DFT results

[transition-state theory on r2SCAN+rVV10] amorphous SiO2 film surface with an areal OH density of 4.1/nm², MoO2Cl2 adsorbed on a full inhibitor layer of tris(dimethylamino)(methyl)silane (bound by SiMe(NMe2)3 + H* → SiC5H15N2* + C2H7N; 1.4 per nm²), less one molecule per cell,, simulation cell cross-section 1.45 nm² (remark: not checked against measurements; one patch of a glass that a learned potential made; the slab has a lower form; with estimated vibrations): Arrhenius desorption activation energy of the intact molecule at 400 °C = 0.90 eV, log10(A_des / s⁻¹) for molecular desorption at 400 °C = 18.2, 250 °C rate constant for desorption as the intact molecule, as log10(k/s⁻¹) = 9.5, 400 °C rate constant for desorption as the intact molecule, as log10(k/s⁻¹) = 11.5, 550 °C rate constant for desorption as the intact molecule, as log10(k/s⁻¹) = 12.7